Simulation summary

| Formula | Space group | Case | Functional | Result |
|---|---|---|---|---|
| C15 CaNi2 | - | Ca_Ni (q = 0), periodic cell with 24 atoms | DFT-PBE | density of states within about 0.4 eV of the Fermi energy 0.712 states/eV per atom |
| PbO | P4/nmm | sheet, 1 layer | DFT (LDA) | EA 2.4 eV |
| L10 NiPt | - | V_Pt (q = 0), 32-atom simulation cell, Pt-rich chemical potentials | PET-OMat-S (machine-learned potential) | formation energy E_f 1.7 eV |
| Br1 Cl3 N4 Ti4 | #42 | free-standing 2D crystal, 2 layers thick | r2SCAN+D3(BJ)-ATM | cleavage energy E_cl 0.2 J/m² |